DFT results

crystal  space group  theory  result
Ca2MgPt2Sn3  Cm  r2SCAN  states at Fermi level with spin-orbit coupling 0.37 per eV per atom
Ag3Pd3Te8  R-3m  r2SCAN+rVV10  states at Fermi level with spin-orbit coupling 0.67 per eV per atom
CaLa2BiN  P4/mmm  r2SCAN+rVV10  states at Fermi level with spin-orbit coupling 0.64 per eV per atom
ordered Hf0.5Zr0.5Cu3  R-3  r2SCAN  states at Fermi level with spin-orbit coupling 0.68 per eV per atom; cohesive energy with spin-orbit coupling 4.47 eV/atom
Y2Ir2ZnAl  Ibam  r2SCAN  states at Fermi level with spin-orbit coupling 0.57 per eV per atom; cohesive energy with spin-orbit coupling 5.16 eV/atom
Sc2PtCuAl4  Amm2  r2SCAN  states at Fermi level with spin-orbit coupling 0.29 per eV per atom; cohesive energy with spin-orbit coupling 4.70 eV/atom
CuAuZn4  C2/m  r2SCAN  states at Fermi level with spin-orbit coupling 0.30 per eV per atom
CaYIrGe2  C2/m  r2SCAN  states at Fermi level with spin-orbit coupling 0.37 per eV per atom
Zr3Co8Ir  R3m  r2SCAN  states at Fermi level with spin-orbit coupling 0.76 per eV per atom; cohesive energy with spin-orbit coupling 5.26 eV/atom
SrIr2Zn3  P6/mmm  r2SCAN  states at Fermi level with spin-orbit coupling 0.44 per eV per atom
CuAu8Ge2  C2/m  r2SCAN  states at Fermi level with spin-orbit coupling 0.31 per eV per atom
Sr2Ir3Al9  C2/c  r2SCAN  states at Fermi level with spin-orbit coupling 0.35 per eV per atom
Sr2Ir3AgSn4  P-4m2  r2SCAN  states at Fermi level with spin-orbit coupling 0.58 per eV per atom
In7Sn3Bi2  P2/m  r2SCAN  states at Fermi level with spin-orbit coupling 0.44 per eV per atom
ordered IrGe0.75Si0.25  Pm  r2SCAN  states at Fermi level with spin-orbit coupling 0.55 per eV per atom
Au2AgIn  I-4m2  r2SCAN  states at Fermi level with spin-orbit coupling 0.28 per eV per atom